First-principles data

| formula | system | method | remark | result |
|---|---|---|---|---|
| breaking of the tantalum-oxygen (Ta-O) bond of the Ta2O5 model cluster TaO(OH)2-OTaO(OH)2 by ethanedioic acid in water | 3 further explicit waters, etchant at 1 mol/L, a path on which the metal first binds the new group | ωB97M-V/SMD//B3LYP-D4 | this method missed its lab check; includes the metal's uptake of water; the metal may hold too few waters; forms with a further bridge, which can be much lower, were left out | electronic energy of the third intermediate relative to the separated reactants (with the bond whole and a new group other than water on the metal) -205.2 kJ/mol; electronic energy of the fourth transition state relative to the separated reactants (Ta-O breaks) -168.2 kJ/mol; electronic energy of the product complex relative to the separated reactants -187.7 kJ/mol |
| Ti–O bond cleavage in Ti(OH)F2-OTi(OH)3 (a cluster model of TiO2) by H3PO4 in aqueous solution | 3 further explicit waters, etchant at 1 mol/L, a path on which the metal first binds the new group | ωB97M-V/SMD//B3LYP-D4 | this method missed its lab check; includes the metal's uptake of water; the metal may hold too few waters; forms with a further bridge, which can be much lower, were left out | electronic energy of the third intermediate relative to the separated reactants (with the bond whole and a new group other than water on the metal) -128.1 kJ/mol; electronic energy of the fourth transition state relative to the separated reactants (Ti-O breaks) -93.5 kJ/mol; electronic energy of the product complex relative to the separated reactants -100.3 kJ/mol |
| the aqueous cleavage of the Ge-N bond of GeF3-NH2 (a cluster model of the oxidised surface of a nitride of Ge) by OH⁻ | 3 further explicit waters, etchant at 1 mol/L, associative path | ωB97M-V/SMD//B3LYP-D4 | this method missed its lab check | electronic energy of the third intermediate relative to the separated reactants (adduct) -224.0 kJ/mol; electronic energy of the fourth transition state relative to the separated reactants (Ge-N breaks) -167.9 kJ/mol; electronic energy of the product complex relative to the separated reactants -190.1 kJ/mol |
| the aqueous cleavage of the Si-N bond of Si(NH2)3-NHBH2 (a cluster model of SiBN) by water (helped by H3PO4) | 3 further explicit waters, etchant at 1 mol/L, associative path | ωB97M-V/SMD//B3LYP-D4 | this method missed its lab check | electronic energy of the third intermediate relative to the separated reactants (adduct) -138.9 kJ/mol; electronic energy of the fourth transition state relative to the separated reactants (Si-O forms and H transfer) -108.0 kJ/mol; electronic energy of the fourth intermediate relative to the separated reactants (adduct) -182.0 kJ/mol; electronic energy of the fifth transition state relative to the separated reactants (H transfer) -97.4 kJ/mol; electronic energy of the fifth intermediate relative to the separated reactants (adduct) -115.7 kJ/mol; electronic energy of the sixth transition state relative to the separated reactants (Si-N breaks) -100.7 kJ/mol |